When the Co-Cu compound Co<sub>7</sub>Cu (space group Imm2, orthorhombic) is calculated with MACE-MPA-0 (machine-learned potential), the average volume per atom is 11 Å^3/atom.
When a (010)-oriented surface of sodium indium oxide Na<sub>5</sub>InO<sub>4</sub> (space group Pmmn, orthorhombic) (film thickness 15.2 Å) is calculated with MVS, the EA is 1.6 eV.
We ran r2SCAN+D3(BJ)-ATM on BaLaNO (space group Pmc21) (remark: doubtful: it relaxed to a cell whose proportions differ from the given one's by over 8%) and found that its computed widest band gap in the vicinity of the Fermi level is 1.505 eV and its computed electronic gap between occupied and empty levels is 1.505 eV.
We ran PET-OMat-S (machine-learned potential) on the Ni-Cu-Al-In compound Ni<sub>2</sub>Cu<sub>2</sub>AlIn<sub>2</sub> (space group Amm2, orthorhombic) and found that its highest Γ-point phonon frequency of the simulation cell is 258.0 cm-1.
We ran optB86b-vdW on a (010) slab of Al-Cu compound AlCu (about 8 Å thick, orientation given in the ordered crystal's axes, with tin in place of the outermost aluminum) and found that its DOS within ~0.2 eV of E<sub>F</sub> is 0.298 states/eV per atom.
When a neutral Li interstitial in LiLa2FeO6 (space group R-3) (40-atom cell) is calculated with r2SCAN+rVV10 (remark: not the ground state), the computed widest band gap in the vicinity of the Fermi level is 1.001 eV and the computed electronic gap between occupied and empty levels is 0.000 eV.
We ran HSE12s on a (110)-oriented surface of lanthanum cobalt palladium antimonide LaCoPdSb<sub>2</sub> (space group P4/nmm, tetragonal) (film thickness 9.0 Å) and found that its work function φ is 4.3 eV.
We ran optB88-vdW on a neutral Sr monovacancy in SrH<sub>2</sub>S<sub>2</sub> (space group P-3m1, trigonal) (supercell size: 45 atoms, reference: pure elements) (remark: doubtful: it includes the strain energy of another functional's geometry) and found that its formation energy E<sub>f</sub> is 7.8 eV.